First-principles data

- decomposition of surface-bound CH3CH(CH3)OH to surface-bound CH3CH(CH3)O and H on Mo(110) with 8.0 coadsorbed Cl atoms per nm², 1.12 nm² cell: r²SCAN+rVV10//rev-vdW-DF2 (remark: the same calculation in rev-vdW-DF2 missed its lab check on clean surfaces' barriers) change in transition-state energy from the clean surface, with both energies relative to the gas 1.01 eV
- the reaction SiH4* → SiH3* + H* on Si-terminated CoSi2(111) precovered with 2.7 Me-amd per nm², 1.49 nm² cell, Me-amd: N,N'-dimethylacetamidinate: rev-vdW-DF2 (remark: not checked against measurements; the layer rearranges into a lower form than its reference; the layer has a lower arrangement that the search missed) ΔEr (each adsorbed species calculated separately) -0.98 eV
- H transfer from adsorbed HCOOH to the surface, leaving adsorbed HCOO, on Rh(111) already bearing 1.9 MeCp ligands per square nanometer, 1.57 nm² cell: harmonic transition-state theory on r²SCAN+rVV10//rev-vdW-DF2 (remark: the same calculation in rev-vdW-DF2 missed its lab check on clean surfaces' barriers; the slab's lower magnetic state isn't used) log10 k_fwd (s⁻¹) at 200 °C 12.7, log10 k_fwd (s⁻¹) at 300 °C 12.8, log10 k_fwd (s⁻¹) at 400 °C 12.8, log10 of the reverse rate constant in s⁻¹ at 300 °C, per site at unit coverages 3.9
- (101) surface of α-cristobalite SiO2 with 4.9 Q³ silanols per nm², reaction O-H* + O-SiH2(NEt2)* → (O)2SiH2* + HNEt2 (later ligand exchange; following O-H* + SiH2(NEt2)2 → O-SiH2(NEt2)* + HNEt2; the grafted Si is bonded to one O of the surface), 1.63 nm² cell: RPBE//r²SCAN+rVV10 (remark: not checked against measurements) ΔE_rxn (to separated products) -0.48 eV, reaction energy excluding product desorption -0.05 eV, ΔE for desorption of the volatile product -0.42 eV
- bare Si(001) slab with the (2×1) reconstruction, band of the wag of AsH2 bonded to Si (one mode per cell) at the reacting site after the step AsH3(g) → AsH2* + H* (at the two atoms of one dimer (bare Si and bare Sn)), 2.4 nm² cell: PBEsol (remark: the product may have lower forms) harmonic frequency 569 1/cm
- Ni2Si (Pnma), Cr on Ni's site, the lowest of the inequivalent sites: optB86b-vdW on r²SCAN geometries local magnetic moment on Cr 1.94 Bohr magnetons
- bare Pt(111), ordered monolayer of the phosphonic acid C6H2F5O3P (R-PO(OH)2 → RPO3H* + ½ H2, R = pentafluorophenyl), 4.28 molecules per nm², 2 per cell: optB88-vdW on rev-vdW-DF2 geometries (remark: this kind of calculation missed its lab check; such changes were mostly too negative; noisy by about 0.05 eV) work function difference (coated minus uncoated) -0.36 eV
- a-Al2O3 on monolayer MoS2, O atom (bonded to 2 Al at 1.73 to 1.76 Å with an angle of 116°; 3.5 Å from the defect's centre; 1.7 Å into the amorphous Al2O3 from the interface) at an O dangling bond (backed by two Al) (charge +1; 0.1 Å into the amorphous Al2O3 from the interface) in a stack: r²SCAN ΔSCF on HSE06+D3(BJ) geometries (remark: atoms' shifts narrowly missed their lab check; one small model of the interface; includes a wider rearrangement of the stack; atoms move off their sites; the defect has rebonded away from its first site) O 1s chemical shift from the average binding energy in the bulk-like region of the amorphous Al2O3 in the absence of the defect -1.12 eV
- the reaction HCOOH* → HCO* + OH* on Ru(0001) precovered with 5.9 Cl per nm², 1.02 nm² cell: optB88-vdW//rev-vdW-DF2 (remark: not checked against measurements) ΔEr (each adsorbed species calculated separately) 0.11 eV
- conversion of SiF(OH)2(CH3) and NH2OH to CH4 and SiF(OH)2(ONH2) in an aqueous medium, undissociated molecules at 1 mol/L in pure water, no explicit solvent: ωB97M-V/C-PCM//B3LYP-D4 (remark: checked against only a few measurements) Gibbs free energy of reaction at 25 °C -84.3 kJ mol⁻¹
- monoclinic Ga2O3, pair made of substitutional zirconium on the gallium site and substitutional iron on the gallium site, charge +1, spin 5/2, on the Ga site with 6 O at a mean 2.00 Å and the Ga site with 6 O at a mean 2.00 Å, about C1 symmetry, nucleus: O with 3 Ga at 1.87 to 2.10 Å and 1 Fe at 2.05 Å, 2.05 Å from the atom with the most spin: HSE06 p-orbital spin population in the atom's PAW sphere 0.070 electrons
- Si3N4-on-silicon system with (001) substrate orientation, Si atom (bonded to 3 Si at 2.36 to 2.50 Å; 2.1 Å from the defect's centre; 8.2 Å into the Si from the other interface) at a Si vacancy (charge 0; 9.3 Å into the Si from the interface) in a stack: HSE06 ΔSCF (remark: atoms' shifts narrowly missed their lab check; one small model of the interface; the frozen core made Si's shifts 12% too large in test molecules) Si 2p CLS vs. the same atom with the defect absent 0.03 eV